DFT results

| Crystal | Space group | Theory | Result |
|---|---|---|---|
| triclinic C$_{12}$H$_{10}$N$_{2}$O$_{5}$ | P$\bar{1}$, No. 2 | r²SCAN+rVV10 | electrons per atom (filled shells, C 2p) 2.7; band centre from the valence band top (filled shells, C 2p) -5.09 eV; electrons per atom (filled shells, H 1s) 0.6; band centre from the valence band top (filled shells, H 1s) -6.29 eV; electrons per atom (filled shells, O 2p) 4.6; band centre from the valence band top (filled shells, O 2p) -3.33 eV |
| tetragonal Sn$_{3}$Ni$_{12}$Mn | P4/mmm, No. 123 | r2SCAN | electrons per atom (filled shells, Mn 3d) 5.7; band centre from the Fermi level (filled shells, Mn 3d) -2.60 eV; electrons per atom (filled shells, Ni 3d) 8.9; band centre from the Fermi level (filled shells, Ni 3d) -1.90 eV; electrons per atom (filled shells, Sn 5s) 1.5; band centre from the Fermi level (filled shells, Sn 5s) -8.58 eV |
| CaLaMgIn | F-43m | r2SCAN | electrons per atom (filled shells, In 5p) 2.9; band centre from the Fermi level (filled shells, In 5p) -1.50 eV |
| tetragonal AlIn$_{2}$As$_{3}$ | I$\bar{4}$m2, No. 119 | r²SCAN+rVV10 | electrons per atom (filled shells, As 4p) 3.8; band centre from the valence band top (filled shells, As 4p) -2.64 eV |
| tetragonal InIr$_{2}$B$_{2}$ | I4/mmm, No. 139 | r2SCAN | electrons per atom (filled shells, Ir 5d) 7.8; band centre from the Fermi level (filled shells, Ir 5d) -4.13 eV; electrons per atom (filled shells, In 5s) 1.0; band centre from the Fermi level (filled shells, In 5s) -7.39 eV; electrons per atom (filled shells, In 5p) 2.3; band centre from the Fermi level (filled shells, In 5p) -4.62 eV |
| hexagonal InZnMg | P6$_{3}$/mmc, No. 194 | r2SCAN | electrons per atom (filled shells, Zn 3d) 10; band centre from the Fermi level (filled shells, Zn 3d) -7.80 eV; electrons per atom (filled shells, In 5s) 1.6; band centre from the Fermi level (filled shells, In 5s) -5.71 eV; electrons per atom (filled shells, In 5p) 3.1; band centre from the Fermi level (filled shells, In 5p) -3.19 eV |
| hexagonal Al$_{12}$Ru$_{4}$Y$_{3}$ | P6$_{3}$/mmc, No. 194 | r2SCAN | electrons per atom (filled shells, Y 4d) 2.2; band centre from the Fermi level (filled shells, Y 4d) -2.24 eV; electrons per atom (filled shells, Ru 4d) 7.7; band centre from the Fermi level (filled shells, Ru 4d) -2.32 eV; electrons per atom (filled shells, Al 3p) 2.1; band centre from the Fermi level (filled shells, Al 3p) -3.42 eV |
| rhombohedral UPa$_{3}$Li$_{3}$Se$_{8}$ | R$\bar{3}$m, No. 166 | r2SCAN | electrons per atom (filled shells, Se 4p) 4.5; band centre from the Fermi level (filled shells, Se 4p) -3.67 eV |
| triclinic C$_{15}$H$_{10}$ClNO | P$\bar{1}$, No. 2 | r²SCAN+rVV10 | electrons per atom (filled shells, N 2p) 3.3; band centre from the valence band top (filled shells, N 2p) -3.30 eV; electrons per atom (filled shells, Cl 3p) 5.1; band centre from the valence band top (filled shells, Cl 3p) -3.23 eV |
| Pd4Cu3Sn | P4/mmm | r2SCAN | electrons per atom (filled shells, Pd 4d) 9.4; band centre from the Fermi level (filled shells, Pd 4d) -3.23 eV; electrons per atom (filled shells, Cu 3d) 9.8; band centre from the Fermi level (filled shells, Cu 3d) -2.35 eV; electrons per atom (filled shells, Sn 5s) 1.3; band centre from the Fermi level (filled shells, Sn 5s) -8.52 eV |
| monoclinic NpPbNa$_{2}$Br$_{8}$ | P2/m, No. 10 | r²SCAN+U | electrons per atom (filled shells, Pb 6s) 2.0; band centre from the valence band top (filled shells, Pb 6s) -6.74 eV; electrons per atom (filled shells, Pb 6p) 1.3; electrons per atom (filled shells, Np 6d) 2.2; electrons per atom (filled shells, Np 5f) 3.8; band centre from the valence band top (filled shells, Np 5f) -2.04 eV |
| K3ZnNi2F9 | P4/mmm | r²SCAN+U | electrons per atom (filled shells, K 3p) 6.0; band centre from the valence band top (filled shells, K 3p) -10.79 eV; electrons per atom (filled shells, Zn 3d) 10; band centre from the valence band top (filled shells, Zn 3d) -3.36 eV; electrons per atom (filled shells, Ni 3d) 8.1; band centre from the valence band top (filled shells, Ni 3d) -1.82 eV |
| ThAu2Al2 | P4/nmm | r2SCAN | electrons per atom (filled shells, Th 6d) 2.9; band centre from the Fermi level (filled shells, Th 6d) -2.41 eV; electrons per atom (filled shells, Th 5f) 0.4; band centre from the Fermi level (filled shells, Th 5f) -1.90 eV; electrons per atom (filled shells, Au 5d) 9.5; band centre from the Fermi level (filled shells, Au 5d) -5.63 eV |
| tetragonal Al$_{4}$ZnPt$_{3}$La$_{2}$ | P$\bar{4}$m2, No. 115 | r2SCAN | electrons per atom (filled shells, Zn 3d) 9.9; band centre from the Fermi level (filled shells, Zn 3d) -7.52 eV; electrons per atom (filled shells, Al 3p) 2.3; band centre from the Fermi level (filled shells, Al 3p) -3.05 eV |
| tetragonal InIr$_{2}$Sc$_{3}$ | P4/mmm, No. 123 | r2SCAN | electrons per atom (filled shells, Sc 3d) 1.8; band centre from the Fermi level (filled shells, Sc 3d) -2.73 eV; electrons per atom (filled shells, Ir 5d) 8.1; band centre from the Fermi level (filled shells, Ir 5d) -3.23 eV; electrons per atom (filled shells, In 5s) 1.2; band centre from the Fermi level (filled shells, In 5s) -5.83 eV |
| monoclinic Ca$_{4}$HoO$_{10}$B$_{3}$ | Cm, No. 8 | r2SCAN | electrons per atom (filled shells, Ho 5d) 1.2; band centre from the valence band top (filled shells, Ho 5d) -2.33 eV; electrons per atom (filled shells, B 2p) 1.1; band centre from the valence band top (filled shells, B 2p) -4.13 eV; electrons per atom (filled shells, O 2p) 5.1; band centre from the valence band top (filled shells, O 2p) -2.28 eV |
| SrBi2F8 | C2/m | r2SCAN | electrons per atom (filled shells, Bi 6s) 1.9; band centre from the valence band top (filled shells, Bi 6s) -7.11 eV; electrons per atom (filled shells, Bi 6p) 0.9; band centre from the valence band top (filled shells, Bi 6p) -4.19 eV; electrons per atom (filled shells, F 2p) 5.7; band centre from the valence band top (filled shells, F 2p) -2.77 eV |
| La4Sb3Te | P2/c | r²SCAN+rVV10 | electrons per atom (filled shells, La 5d) 2.0; electrons per atom (filled shells, La 4f) 0.2; band centre from the Fermi level (filled shells, La 4f) -1.94 eV; electrons per atom (filled shells, Sb 5s) 1.5; band centre from the Fermi level (filled shells, Sb 5s) -9.09 eV; electrons per atom (filled shells, Sb 5p) 3.7 |
| Ba2MnZrTe5 | Cmc21 | r²SCAN+rVV10 | electrons per atom (filled shells, Ba 5p) 6.0; band centre from the valence band top (filled shells, Ba 5p) -13.11 eV; electrons per atom (filled shells, Mn 3d) 5.4; band centre from the valence band top (filled shells, Mn 3d) -2.94 eV; electrons per atom (filled shells, Zr 4d) 2.7; electrons per atom (filled shells, Te 5s) 1.8 |
| orthorhombic RhPtLiO$_{4}$ | Imma, No. 74 | r2SCAN | electrons per atom (filled shells, Pt 5d) 7.7; band centre from the valence band top (filled shells, Pt 5d) -4.26 eV; electrons per atom (filled shells, Rh 4d) 7.3; band centre from the valence band top (filled shells, Rh 4d) -2.14 eV; electrons per atom (filled shells, O 2p) 4.9; band centre from the valence band top (filled shells, O 2p) -4.60 eV |
| orthorhombic AgCeSi$_{2}$ | Cmcm, No. 63 | r2SCAN | electrons per atom (filled shells, Si 3p) 2.9; band centre from the Fermi level (filled shells, Si 3p) -3.58 eV |
| hexagonal In$_{3}$Ir$_{2}$Hf$_{3}$ | P$\bar{6}$2m, No. 189 | r2SCAN | electrons per atom (filled shells, Hf 5d) 3.0; band centre from the Fermi level (filled shells, Hf 5d) -2.99 eV; electrons per atom (filled shells, Ir 5d) 7.9; band centre from the Fermi level (filled shells, Ir 5d) -3.44 eV; electrons per atom (filled shells, In 5s) 1.0; band centre from the Fermi level (filled shells, In 5s) -6.42 eV |
| monoclinic Ba$_{2}$Ta$_{6}$O$_{21}$Te$_{2}$ | C2/m, No. 12 | r2SCAN | electrons per atom (filled shells, Ba 5p) 5.9; band centre from the valence band top (filled shells, Ba 5p) -10.47 eV; electrons per atom (filled shells, Ta 5d) 2.3; band centre from the valence band top (filled shells, Ta 5d) -3.70 eV; electrons per atom (filled shells, Te 5s) 1.3; band centre from the valence band top (filled shells, Te 5s) -7.82 eV |
| orthorhombic AlZr$_{2}$ | Cmcm, No. 63 | r2SCAN | electrons per atom (filled shells, Zr 4d) 3.1; band centre from the Fermi level (filled shells, Zr 4d) -1.55 eV; electrons per atom (filled shells, Al 3p) 2.3; band centre from the Fermi level (filled shells, Al 3p) -2.27 eV |